DFT results

1. AlCuS3Sr (No. 11): r2SCAN shifted to the HSE06 gap theoretical absorption onset energy minus bandgap 0.17 eV, photon energy at which the direct absorption coefficient reaches 10 μm⁻¹ 3.78 eV, linear absorption coefficient (direct transitions, 589 nm) 0.00 per μm, maximum theoretical PV efficiency for a 0.5-micrometer-thick absorber (direct absorption only) 11.4 %
2. Cu3InTe4Ti (No. 11): r2SCAN+rVV10 shifted to the HSE06 gap theoretical absorption onset energy minus bandgap 0.59 eV, photon energy at which the direct absorption coefficient reaches 10 μm⁻¹ 1.86 eV, linear absorption coefficient (direct transitions, 589 nm) 26 per μm, maximum theoretical PV efficiency for a 0.5-micrometer-thick absorber (direct absorption only) 16.9 %
3. Ba2Na3Se6U (No. 12): r2SCAN+rVV10 shifted to the HSE06 gap theoretical absorption onset energy minus bandgap 0.08 eV, photon energy at which the direct absorption coefficient reaches 10 μm⁻¹ 2.67 eV, linear absorption coefficient (direct transitions, 589 nm) 0.00 per μm, maximum theoretical PV efficiency for a 0.5-micrometer-thick absorber (direct absorption only) 17.8 %
4. Ag2HfNa2Se4 (No. 12): r2SCAN shifted to the HSE06 gap theoretical absorption onset energy minus bandgap 0.14 eV, photon energy at which the direct absorption coefficient reaches 10 μm⁻¹ 2.47 eV, linear absorption coefficient (direct transitions, 589 nm) 3.6 per μm, maximum theoretical PV efficiency for a 0.5-micrometer-thick absorber (direct absorption only) 27.3 %
5. CrPm6S14Si2 (No. 1): r2SCAN shifted to the HSE06 gap (remark: 4f levels left out) theoretical absorption onset energy minus bandgap 0.07 eV, photon energy at which the direct absorption coefficient reaches 10 μm⁻¹ 4.11 eV, linear absorption coefficient (direct transitions, 589 nm) 0.87 per μm, maximum theoretical PV efficiency for a 0.5-micrometer-thick absorber (direct absorption only) 22.3 %
6. BeCsSe3V (No. 63): r2SCAN+rVV10 shifted to the HSE06 gap theoretical absorption onset energy minus bandgap 0.09 eV, photon energy at which the direct absorption coefficient reaches 10 μm⁻¹ 1.43 eV, linear absorption coefficient (direct transitions, 589 nm) 4.7 per μm, maximum theoretical PV efficiency for a 0.5-micrometer-thick absorber (direct absorption only) 30.6 %
7. As2BaSi2 (No. 105): r2SCAN+rVV10 shifted to the HSE06 gap theoretical absorption onset energy minus bandgap 1.04 eV, photon energy at which the direct absorption coefficient reaches 10 μm⁻¹ 2.05 eV, linear absorption coefficient (direct transitions, 589 nm) 12 per μm, maximum theoretical PV efficiency for a 0.5-micrometer-thick absorber (direct absorption only) 10.8 %
8. Hf2Se3S (P-3m1): r2SCAN+rVV10 shifted to the HSE06 gap theoretical absorption onset energy minus bandgap 0.34 eV, photon energy at which the direct absorption coefficient reaches 10 μm⁻¹ 2.29 eV, linear absorption coefficient (direct transitions, 589 nm) 1.4 per μm, maximum theoretical PV efficiency for a 0.5-micrometer-thick absorber (direct absorption only) 21.0 %
9. Al3AmLaO7 (No. 4): r2SCAN shifted to the HSE06 gap theoretical absorption onset energy minus bandgap 0.16 eV, photon energy at which the direct absorption coefficient reaches 10 μm⁻¹ 2.37 eV, linear absorption coefficient (direct transitions, 589 nm) 1.8 per μm, maximum theoretical PV efficiency for a 0.5-micrometer-thick absorber (direct absorption only) 25.4 %
10. LiNiSnO4 (Imma): r2SCAN+U shifted to the HSE06 gap theoretical absorption onset energy minus bandgap 0.33 eV, photon energy at which the direct absorption coefficient reaches 10 μm⁻¹ 2.45 eV, linear absorption coefficient (direct transitions, 589 nm) 0.00 per μm, maximum theoretical PV efficiency for a 0.5-micrometer-thick absorber (direct absorption only) 12.3 %
11. BaLaAlSe4 (P21/m): r2SCAN+rVV10 shifted to the HSE06 gap theoretical absorption onset energy minus bandgap 1.03 eV, photon energy at which the direct absorption coefficient reaches 10 μm⁻¹ 3.58 eV, linear absorption coefficient (direct transitions, 589 nm) 0.00 per μm, maximum theoretical PV efficiency for a 0.5-micrometer-thick absorber (direct absorption only) 4.1 %
12. HgLiNpO5 (No. 15): r2SCAN shifted to the HSE06 gap theoretical absorption onset energy minus bandgap 0.11 eV, photon energy at which the direct absorption coefficient reaches 10 μm⁻¹ 3.36 eV, linear absorption coefficient (direct transitions, 589 nm) 0.00 per μm, maximum theoretical PV efficiency for a 0.5-micrometer-thick absorber (direct absorption only) 6.3 %